Computed values

PbSiCSn in #156
functional: rSCAN
density of states within about 0.4 eV of the Fermi level: 0.305 states/eV per atom

NiW2 in Fm-3m
functional: PBE+SOC
density of states within about 0.2 eV of the Fermi level: 1.201 states/eV per atom

BiSb5Se6 in P3m1
functional: MACE-MPA-0+D3(BJ) (machine-learned potential)
remark: without LO-TO splitting
highest zone-center phonon frequency: 193 cm-1

SrCaPbTiO6 in I-4
functional: r2SCAN
theoretical band gap: 2.29 eV

ordered GaTe0.5Se0.25S0.25 in #156, P3m1 order with 0% unlike pairs
functional: rSCAN
remark: doubtful: it includes the strain energy of another functional's geometry
energy relative to the P3m1 order with 25% unlike pairs: 1.377 meV/atom

AgAuIn2O4 in #187
functional: MACE-MPA-0 (machine-learned potential)
formation energy: -1.15 eV/atom

YSc2N3 in #164, -1% uniaxial strain along [0001]
functional: PET-OMat-S+D3(BJ) (machine-learned potential)
energy relative to the unstrained cell: 1.398 meV/atom
uniaxial stress, positive in tension: -3.579 GPa

MnPS3 in C2/m, +2.4% biaxial strain in the (001) plane, other dimensions held
functional: optB88-vdW
net magnetic moment: 0.00 μB/atom

ordered Hf0.5Zr0.5N in #99, -1% biaxial strain in the (001) plane
functional: PBEsol
theoretical band gap: 0.00 eV

Li2MnCoP2 in #115, +1% biaxial strain in the (001) plane
functional: PBE
density of states within about 0.2 eV of the Fermi level: 0.529 states/eV per atom
energy relative to the unstrained cell: 1.511 meV/atom
mean in-plane stress, positive in tension: 1.755 GPa

trigonal Se
functional: rVV10
hole mass (harmonic mean over directions): 0.303 m_e
observed: hole mass = 1.4 m_e (trigonal, density-of-states)

In4C2Sn in #160, +3% biaxial strain in the (0001) plane
functional: rev-vdW-DF2
lattice constant a: 3.698 Å
lattice constant c: 40.24 Å
density: 6.294 g/cm³
mean distance to the nearest neighbour: 2.529 Å
shortest distance from Sn to its first shell of neighbours: 2.918 Å
longest distance from Sn to its first shell of neighbours: 2.918 Å

ordered Mg0.25Zn0.75O in #156, -2.4% biaxial strain in the (0001) plane
functional: rigid-ion Morse (force field)
volume: 11.5 Å³/atom

MgCdZn2O4 in P1
functional: TPSS
remark: doubtful: it includes the strain energy of another functional's geometry
formation energy: -1.59 eV/atom

Mg2ZnO3 in #164, -0.8% uniaxial strain along [0001]
functional: r2SCAN
static dielectric constant: 13.3

fluorite-type CoSi2 in Fm-3m
functional: r2SCAN
density of states within about 0.2 eV of the Fermi level: 0.319 states/eV per atom
mean Fermi velocity: 7.970 10⁵ m/s